Computed values

With r2SCAN+rVV10, we obtain for the (001) surface plane of xilingolite (Pb3Bi2S6) (S termination above Pb, from the bulk band edges) an E_vac − E_VBM of 5.25 eV.

Calculations on the (100) surface plane of Ba2CaIrO6 [Fm-3m] (CaIrO4 termination above O, from the bulk band edges) with r2SCAN yield an E_vac − E_VBM of 4.62 eV.

Calculations on the (130) surface plane of NaMg(SO4)F [C2/c] (2 O termination above OF, from the bulk band edges) with HSE06 yield an E_vac − E_VBM of 8.68 eV.

Calculations on the (001) surface of CsEuBr3 [Pnma] (ending in 2 Br over Br, from the bulk band edges) with r2SCAN+rVV10 yield an E_vac − E_VBM of 3.48 eV.

With HSE06, we obtain for the (11-20) surface plane of natrotantite (Na2Ta4O11) (2 O (out of TaO2) termination above half a layer of O, 2 Ta, 2 O, Ta (out of TaO2) and 2 O, from the bulk band edges) an E_vac − E_VBM of 8.45 eV.

With HSE06, we obtain for the (10-11) surface plane of K2SrNb6Cl18 [R-3] (Cl termination above Sr, from the bulk band edges) an E_vac − E_VBM of 5.37 eV.

Calculations on the (01-11) surface plane of Rb2NbF6 [P-3m1] (2 F termination above F, from the bulk band edges) with r2SCAN yield an E_vac − E_VBM of 3.78 eV.

Calculations on the (0001) surface plane of Cs6K3AlSb4 [P63/mmc] (half a layer of Cs termination above Sb, from the bulk band edges) with r2SCAN+rVV10 yield an E_vac − E_VBM of 2.32 eV.